DFT results

Formula; Symmetry; Case; Functional; Remark; Magnetic moment [μB per atom]
RuFeAl2; P4/mmm, #123; at 6 GPa; r2SCAN; doubtful; 0.44
RbCrSe2O6; P63mc; -; r2SCAN; -; 0.30